Simulation summary

formula	symmetry	system	theory	remark	result
Al(C2H5)(acac) adsorbed on Al-terminated NiAl(100)	-	acac: acetylacetonate	r2SCAN+rVV10//rev-vdW-DF2	the same calculation in rev-vdW-DF2 missed its lab check	formation energy referenced to solid Al and gas-phase CH4, H2O and H2 2.32 eV
α-cristobalite SiO2(101) with a single-silanol surface concentration of 4.9 × 10¹⁴ cm⁻²	-	reaction O-NbF4* + H2O → O-NbF3(OH)* + HF (co-reactant's ligand exchange; following O-H* + NbF5 → O-NbF4* + HF; the grafted Nb is bonded to one O and one OH of the surface), 1.63 nm² cell	r2SCAN+rVV10	this method missed its lab check on barriers	E_act (adsorbed reactants → TS) 0.88 eV; ETS relative to the separated reactants -0.09 eV; activation barrier for the reverse reaction, starting from the adsorbed products 0.02 eV; overall energy barrier including desorption (largest rise from any state to a subsequent one) 1.43 eV
3C-silicon carbide	F-43m	substitutional Ni impurity at the Si site, 3C polytype, charge -1, spin 3/2, about Td symmetry, nucleus: Si with 4 C at 1.88 to 1.89 Å, 6.16 Å from the atom with the most spin, mean of 12 alike	DD-PBE0 on HSE06 geometries	-	site spin magnetisation (Voronoi-cell integration) 0.002 electrons
amorphous In-Ga oxide (In:Ga = 1:5)	-	H atom (of a hydroxyl; nearest O at 0.964 and 2.39 Å; its O has Ga at 1.97 Å (which has 5 O), Ga at 2.10 Å (5 O), Ga at 2.23 Å (5 O)) at interstitial H (charge -1; as a hydroxyl; nearest metals Ga at 2.6 Å, Ga at 2.6 Å, Ga at 2.7 Å, Ga at 2.8 Å and Ga at 3.0 Å)	LAK on r2SCAN geometries	such values missed their lab check, which had only other elements; a learned potential made the glass; metals trap two of the electrons, and in HSE06 such forms are almost never as stable as charge +1; includes a lasting rearrangement of the glass	²H QCC (C_Q) 0.302 MHz; ηQ 0.03
splitting of Ru(CO)5* into Ru(CO)4* and CO* on the aluminum-terminated (100) face of RuAl already carrying 22.3 adsorbed ruthenium atoms per square nanometer	-	1.61 nm² cell	RPBE//rev-vdW-DF2	the program warned about an electronic state; an adsorbed state may be short-lived; it may split as it lands; the search may have missed a lower arrangement of the layer; no saddle was found on the path	maximum energy along the proposed reaction path, relative to the adsorbed reactant 0.25 eV
unfunctionalized AlN(10-10)	-	ordered monolayer of the carboxylic acid C19H38O2 (R-COOH → RCOO* + H*, R = octadecyl, H* on a surface anion), 4.32 molecules per nm², 2 per cell	BEEF-vdW on rev-vdW-DF2 geometries	not checked against measurements	reaction energy per molecule relative to the uncoated surface and gas-phase molecules (negative = favorable) -5.08 eV
vitreous As2Se3	-	one triplet O2 molecule, at one cell's lowest site, centred 3.28 Å from the nearest atom of the undisturbed glass, closest contact O to Se 3.31 Å	PBE0-D3(BJ) on r2SCAN+rVV10 geometries	not checked against measurements; a learned potential made the glass; the search can miss sites where the gas takes an electron or reacts	E(host + dissolved gas) − E(host) − E(free gas) -0.16 eV
fluorinated bixbyite In2O3(111), with 3.4 F per nm²	-	reaction In(OiPr)* + F* + iPrOH(g) → In(OiPr)2* + HF(g) at a top In atom (originally bonded to 3 O and 3 F), 1.78 nm² cell	rev-vdW-DF2//r2SCAN+rVV10	not checked against measurements	reaction energy of the ligand's uptake 0.01 eV
Si(110)–SiO2 interface	-	O atom (bonded to 1 Si at 1.60 Å and 1 Sb at 1.94 Å with an angle of 149°; bonded to the added Sb; 1.9 Å into the amorphous SiO2 from the interface) at a Si dangling bond (backed by two O and one Si) with Sb in place of the Si (charge 0; 1.7 Å into the amorphous SiO2 from the interface) in a stack	r2SCAN ΔSCF on HSE06 geometries	atoms' shifts narrowly missed their lab check; one small model of the interface	O 1s XPS peak shift toward higher binding energy from the average position inside the amorphous SiO2 before the defect is introduced -1.67 eV
HfSiO4	I41/amd	Bi on Hf's site, charge +1, atom: O with 1 Si at 1.65 Å, 1 Bi at 2.14 Å and 1 Hf at 2.26 Å, 2.1 Å from the defect	HSE06 ΔSCF on r2SCAN geometries	such values missed their lab check	O 1s core-level binding energy shift from the defect-free crystal 0.62 eV
amorphous In-Ga-Zn oxide (In:Ga:Zn = 2:1:1)	-	In atom (neighbours O at 2.15, 2.15, 2.16, 2.27 and 2.32 Å; nearest metal Ga at 3.07 Å; 2.19 Å from the defect) with the most spin in its sphere at an O vacancy with one H 2.0 Å away (charge 0; as H on metal; the missing O was bonded to 2 In and 2 Zn; the metals nearest to the vacant site are In at 2.1 Å, In at 2.2 Å, Zn at 2.2 Å, Zn at 2.4 Å and Zn at 3.4 Å)	r2SCAN meta-GGA	not checked against measurements; a learned potential made the glass; it may ionize in a larger cell; this method's Ga and In couplings were 30 to 70% too small in two measured radicals; the isotropic part lacks core polarization; this form is never the stable one in HSE06	isotropic hyperfine interaction with the indium-115 nucleus 2207 MHz; principal hyperfine parameter Aii of ¹¹⁵In (smallest in magnitude) 2163 MHz; ¹¹⁵In HFCC (intermediate-magnitude principal component) 2164 MHz; principal ¹¹⁵In hyperfine coupling constant of greatest magnitude 2292 MHz
Si(100)-(2×1), with one OH and one H on each dimer, and every OH on the same side of the row	-	intact adsorbed SiCl2, coverage 0.85 per nm²	r2SCAN on r2SCAN+rVV10 geometries	the surface is metastable, as it has a lower form; at best metastable, as a reacted form is lower	vacuum-level shift upon adsorption (vs. the adsorbate-free surface) 0.59 eV
orthorhombic (Pca2_1) ZrO2(111) ferroelectric capacitor with Ru(0001) electrodes at zero bias	-	6 cation planes thick, hcp Ru strained to fit the film, abrupt single-domain model, polarization counted from cubic fluorite, with 1/2 O removed for each outermost cation at its top interface, polarized toward the top interface	r2SCAN+rVV10	not checked against measurements	Pz(film center)/Pz(bulk) 93 %
cubic diamond (carbon)	-	complex formed by a substitutional S impurity and a substitutional S impurity, in its lowest form at each charge	DD-r2SCAN	-	algebraically smallest eigenvalue of Pij, the elastic dipole tensor, in the +1 charge state with EF at the valence-band edge (positive if the crystal expands) 29.3 eV; intermediate principal value of the elastic dipole tensor (positive = expansive) for charge state +1, Fermi level at the VBM 32.8 eV; maximum eigenvalue of the elastic dipole tensor Pij for q = +1 and EF = E_VBM (positive = expansive) 73.0 eV
H_i near the SiO2/4H-SiC(11-20) interface	-	6.8 Å into the 4H-SiC from interface 1, bonded to 1 C + 1 Si at charge +1, bonded to 4 Si at charge -1	HSE06 hybrid DFT	one site in one model; its depth differs with its charge	M_tot (spin) for charge state -1 0.00 μB; shortest bond distance from the H atom, to a neighbouring Si, charge state -1 1.783 angstrom; intrinsic atomic orbital (IAO) partial charge of H in charge state -1 -0.31 e
a regular Si-Si bond with added Cl near the interface of Si4O5N2 on Si(001)	-	1.0 Å into the Si from interface 1	HSE06 hybrid DFT	one site in one model; the defect moves or rebonds away from this site; its rebonding leaves an atom further out short of a bond; this method missed its lab check	isotropic part of the 29Si hyperfine tensor at the atom with the largest spin, charge state 0 -215.6 MHz
cyclic fragment cyclo[CH2CH2CH2CH2CH2] adsorbed at the Sc/Si-terminated (010) facet of ScSi, with c < a < b	-	-	detailed balance with unit sticking on optB88-vdW//rev-vdW-DF2	the same calculation in rev-vdW-DF2 missed its lab check on binding energies	log10 of the rate constant for desorption in s⁻¹ at 200 °C 10.7; log10 of the rate constant for desorption in s⁻¹ at 300 °C 11.7; log10 of the rate constant for desorption in s⁻¹ at 400 °C 12.4
GaAs(110) surface terminated by one OH per top-layer Ga and one H per top-layer As	-	reaction O-H* + Ti(NMe2)4 → O-Ti(NMe2)3* + HNMe2 (first ligand exchange), 1.35 nm² cell	rev-vdW-DF2//r2SCAN+rVV10	r2SCAN+rVV10 missed its lab check on barriers	barrier height referenced to the adsorbed state 0.23 eV; transition state energy with respect to the isolated reactants -0.64 eV; Ea,rev (from adsorbed products) 0.67 eV
theta-alumina	-	complex formed by H at an interstitial site and a substitutional Hf impurity at the Al site, in its lowest form at each charge	r2SCAN meta-GGA	the pair may not be bound; not checked against measurements	ΔV_rel (q = +2, EF = EV) 14.4 Å³; relaxation volume in charge state +2 with the Fermi level at the conduction band minimum 28.8 Å³; gradient of formation energy against tensile biaxial strain, (001) plane, charge +2, p-type limit (EF at VBM) -284 meV/%; ∂E_form/∂ε for [100] uniaxial loading with free lateral relaxation, tensile strain positive, charge +2, Fermi energy at the VBM -72 meV/%
hydrolysis of the Si–O bond in the SiO2 cluster model SiF3-OSiH3 by H2O in aqueous solution	-	6 further explicit waters, in pure water, associative path	ωB97M-V/SMD//B3LYP-D4	this method missed its lab check; rough, as its top isn't a saddle	Δ‡G at 25 °C (greatest increase from the reactants or any preceding local minimum, counting those off the path) 31.7 kJ mol⁻¹; log10 k (Eyring, per bond, k in s⁻¹, 25 °C, pure water) 7.2
monoclinic hafnium oxide	-	complex formed by a substitutional Ta impurity at the Hf site and a substitutional Sn impurity at the Hf site, net spin 0 μB at charge +1 and 1 μB at charge 0, in a metastable form at charge 0	DD-r2SCAN + one-dimensional multiphonon theory with HSE06 coupling	one charge is never the lowest (negative U); from an extrapolated curve; near or past the s-wave limit, so it only shows fast capture; such values missed their lab check badly, and real capture can be far faster	σn (direct multiphonon, 300 K, q = +1) 1.1e-14 cm²
SiH3SiH2SiH2* on Si-terminated tetragonal WSi2(112) with Br* preadsorbed at 6.4 nm⁻²	-	1.24 nm² cell	RPBE//rev-vdW-DF2	the same calculation in rev-vdW-DF2 missed its lab check on clean surfaces; the surface itself rearranges; the layer rearranges into a lower form than its reference	E_f (vs. SiH4(g), H2(g)) 1.83 eV; coverage-induced change in adsorption energy from the clean surface (positive if weaker) 2.06 eV
bare Pt(111)	-	Mo atom (bonded to 2 O and 2 Cl, and to 2 Pt of the surface) of intact adsorbed MoO2Cl2, coverage 0.94 per nm²	r2SCAN ΔSCF on r2SCAN+rVV10 geometries	its lab check passed, but had no case like this; partly dissociated, with a bond stretched by over 18%; its calibration, in a metal, may not carry over; less sure for a transition metal in a compound	BE(Mo 3d5/2) relative to the Fermi edge with single-line experimental calibration 229.83 eV
wurtzite GaN	P63mc	Fe on Ga's site next to interstitial N, charge +1, spin 5/2, about C1 symmetry, nucleus: Ga with 4 N at 1.90 to 2.01 Å, 3.47 Å from the atom with the most spin	PBEsol on HSE06 geometries	a state with opposed spins is lower; not HSE06's ground state; the isotropic part lacks core polarization	gallium-69 contact hyperfine constant 30.2 MHz; ⁶⁹Ga anisotropic hyperfine parameter b (A∥ = a + 2b) 4.98 MHz